{"formula": "monoclinic Zr3Hf2C2N3", "sg": "No. 8", "case": "point defect Zr_Hf^{×} (next to 6 N), 30-atom cell, from the pure elements", "xc": "DFT-HSE06", "remark": "doubtful: it includes the strain energy of another functional's geometry", "formation energy [eV]": -0.2}
{"formula": "hexagonal GaPt2Mg", "sg": "No. 194", "case": "point defect Pt_i^{×}, 32-atom cell, from the pure elements", "xc": "DFT (LDA)", "remark": "doubtful: it includes the strain energy of another functional's geometry", "formation energy [eV]": -1.3}
{"formula": "tetragonal Ag2CaGeSi", "sg": "No. 107", "case": "point defect V_Si^{×}, 25-atom cell, from the pure elements", "xc": "PET-OMat-S (machine-learned potential)", "formation energy [eV]": 0.9}
{"formula": "trigonal PtHfS2Se2", "sg": "No. 164", "case": "point defect Hf_Pt^{×}, 24-atom cell, from the pure elements", "xc": "r²SCAN+rVV10", "formation energy [eV]": -2.5}
{"formula": "tetragonal Cu2BaO4", "sg": "No. 88", "case": "point defect V_Ba^{×}, 28-atom cell, from the pure elements", "xc": "LAK", "remark": "doubtful: it includes the strain energy of another functional's geometry", "formation energy [eV]": 9.6}
{"formula": "In7NP6", "sg": "Imm2", "case": "neutral In vacancy (site 4 of 4), 28-atom cell, from the pure elements", "xc": "r²SCAN+D3(BJ)", "formation energy [eV]": 4.4}
{"formula": "monoclinic Al3Ga3P4As2", "sg": "No. 6", "case": "point defect Al_i^{×}, 24-atom cell, from the pure elements", "xc": "MS1", "remark": "doubtful: it includes the strain energy of another functional's geometry", "formation energy [eV]": 3.2}
{"formula": "trigonal Pb2GeBr6", "sg": "No. 162", "case": "point defect V_Pb^{×}, 27-atom cell, from the pure elements", "xc": "PET-OMAD-S (machine-learned potential)", "remark": "doubtful: it includes the strain energy of another functional's geometry", "formation energy [eV]": 2.9}
{"formula": "monoclinic AlSc4YN6", "sg": "No. 10", "case": "point defect Al_Sc^{×} (site 2 of 2), 24-atom cell, from the pure elements", "xc": "DFT-PBEsol", "formation energy [eV]": 2.3}
{"formula": "tetragonal Mn3Ge", "sg": "No. 139", "case": "point defect V_Ge^{×}, 32-atom cell, Mn-rich", "xc": "PET-OMat-S (machine-learned potential)", "formation energy [eV]": 2.3}
{"formula": "hexagonal Nb3TaC2N2", "sg": "No. 187", "case": "point defect V_Ta^{×}, 32-atom cell, from the pure elements", "xc": "mBEEF", "remark": "doubtful: it includes the strain energy of another functional's geometry", "formation energy [eV]": 4.0}
{"formula": "rhombohedral Ga2ZnRhSc4", "sg": "No. 166", "case": "point defect Zn_Ga^{×}, 32-atom cell, from the pure elements", "xc": "DFT-HSE06", "remark": "doubtful: it includes the strain energy of another functional's geometry", "formation energy [eV]": 0.4}
{"formula": "cubic Co7Ir", "sg": "No. 225", "case": "point defect V_Co^{×} (next to 12 Co), 32-atom cell, Ir-rich", "xc": "DFT-PBEsol", "formation energy [eV]": 2.0}
{"formula": "tetragonal MoV2Si", "sg": "No. 131", "case": "point defect Si_V^{×}, 32-atom cell, from the pure elements", "xc": "r²SCAN+D3(BJ)-ATM", "remark": "doubtful: it includes the strain energy of another functional's geometry", "formation energy [eV]": 1.1}
{"formula": "InSiTe3", "case": "point defect V_Te^{×} in a sheet, 30-atom cell, from the pure elements", "xc": "DFT-HSE06", "remark": "doubtful: it includes the strain energy of another functional's geometry", "formation energy [eV]": 1.6}
{"formula": "CaRuCoSi2", "sg": "I-4m2", "case": "neutral Co interstitial, 25-atom cell, from the pure elements", "xc": "r²SCAN-L", "remark": "doubtful: it includes the strain energy of another functional's geometry", "formation energy [eV]": 1.9}
{"formula": "double perovskite MoLa2LiO6", "case": "point defect V_O^{×} (site 3 of 3), 40-atom cell, from the pure elements", "xc": "vdW-DF2", "remark": "doubtful: it includes the strain energy of another functional's geometry", "formation energy [eV]": 5.4}
{"formula": "orthorhombic Sn4Ga3MgSr2", "sg": "No. 21", "case": "point defect V_Sn^{×} (site 3 of 3), 30-atom cell, from the pure elements", "xc": "PET-OMAD-S (machine-learned potential)", "remark": "doubtful", "formation energy [eV]": 0.5}
{"formula": "trigonal AlGa5N5As", "sg": "No. 143", "case": "point defect V_Ga^{×} (site 3 of 3), 36-atom cell, from the pure elements", "xc": "rMS-RPBEl", "remark": "doubtful: the cell isn't fully relaxed", "formation energy [eV]": 6.0}
{"formula": "TiV7", "sg": "R-3m", "case": "neutral V vacancy (next to 1 Ti and 7 V), 32-atom cell, Ti-rich", "xc": "DFT-HSE06", "remark": "doubtful: it includes the strain energy of another functional's geometry", "formation energy [eV]": 1.5}
{"formula": "tetragonal CuCo2Ru", "sg": "No. 123", "case": "point defect Ru_Cu^{×}, 32-atom cell, from the pure elements", "xc": "MACE-MPA-0 (machine-learned potential)", "formation energy [eV]": -0.4}
{"formula": "TiRu6Al5", "sg": "I4/mmm", "case": "neutral Al vacancy (site 2 of 3), 24-atom cell, from the pure elements", "xc": "PET-MAD-S 1.6 (machine-learned potential)", "formation energy [eV]": 4.6}
{"formula": "tetragonal BiLa4Te7", "sg": "No. 115", "case": "point defect V_La^{×} (next to 9 Te), 24-atom cell, from the pure elements", "xc": "DFT-HSE06", "remark": "doubtful: it includes the strain energy of another functional's geometry", "formation energy [eV]": 6.4}
{"formula": "MgPt6Bi", "sg": "P4/mmm", "case": "neutral Mg vacancy, 32-atom cell, from the pure elements", "xc": "BEEF-vdW", "remark": "doubtful: it includes the strain energy of another functional's geometry", "formation energy [eV]": 2.9}
{"formula": "orthorhombic AlGa3In2As6", "sg": "No. 25", "case": "point defect In_Al^{×}, 48-atom cell, from the pure elements", "xc": "r²SCAN+rVV10", "remark": "doubtful: it includes the strain energy of another functional's geometry", "formation energy [eV]": 0.5}
{"formula": "Cd2SeTe", "sg": "P3m1", "case": "neutral H interstitial, 36-atom cell, from the pure elements", "xc": "DFT-PBEsol", "formation energy [eV]": 1.5}
{"formula": "triclinic BiBaSe3", "sg": "No. 2", "case": "point defect V_Se^{×} (4-fold site), 30-atom cell, from the pure elements", "xc": "DFT-r2SCAN", "formation energy [eV]": 0.5}
{"formula": "trigonal Mo4SSe6Te", "sg": "No. 156", "case": "point defect Se_i^{×}, 48-atom cell, from the pure elements", "xc": "rVV10", "remark": "doubtful: the cells may differ in a second way, such as a distortion that only some of them made, so their differences needn't come from the stated change", "formation energy [eV]": 2.2}
{"formula": "V3Mo2Pd", "sg": "P4/mmm", "case": "neutral Mo-on-V antisite (next to 8 Mo and 6 V), 24-atom cell, from the pure elements", "xc": "r²SCAN+SOC", "formation energy [eV]": 0.3}
{"formula": "rhombohedral NaK2SbCl6", "sg": "No. 146", "case": "point defect Sb_Cl^{×} (site 1 of 2), 30-atom cell, from the pure elements", "xc": "DFT (LDA)", "remark": "doubtful: it includes the strain energy of another functional's geometry", "formation energy [eV]": 3.4}
{"formula": "monoclinic Hf2S3Se", "sg": "No. 6", "case": "point defect Hf_i^{×}, 24-atom cell, from the pure elements", "xc": "rVV10", "formation energy [eV]": -0.6}
{"formula": "tetragonal CaCs2H4", "sg": "No. 139", "case": "point defect Ca_i^{×}, 35-atom cell, from the pure elements", "xc": "DFT-HSE06", "remark": "doubtful: it includes the strain energy of another functional's geometry", "formation energy [eV]": 3.1}